Calculated properties

PbSnTe2 (R-3m) / DFT-PBE / calculated Eg (direct): 0.398 eV
HfPtS4 (P2/m) / PET-OMAD-S+D3(BJ) (machine-learned potential) (remark: without LO-TO splitting) / maximum zone-center phonon frequency (no LO-TO splitting): 354 cm^-1